Calculated properties

r²SCAN gives Ba2LaNbO6 (barium lanthanum niobium oxide) (#148) a calculated band gap of 3.69 eV.
WC predicts that TiVSi (titanium vanadium silicide) (#129) (under uniaxial strain of +1% in the [100] direction) has a calculated band gap of 0.00 eV.
HSE06 gives ordered Rb0.5K1.5ZnAsH (#6) (under uniaxial strain of -3.6% in the [001] direction) a calculated band gap of 2.36 eV.
HISS gives BaSrAu2Si4P6 (Pm) a calculated band gap of 1.56 eV.
HSE06 predicts that intermetallic BaZn2Sn3 (#191) has a calculated band gap of 0.00 eV.
optB88-vdW predicts that Ca2H3Cl (#164) has a calculated band gap of 1.74 eV.
HISS gives ordered Sc0.8Ga0.2N (#12) a calculated band gap of 2.04 eV.
PBEsol gives CeFeCoP2 (cerium iron cobalt phosphide) (#119) a calculated band gap of 0.00 eV.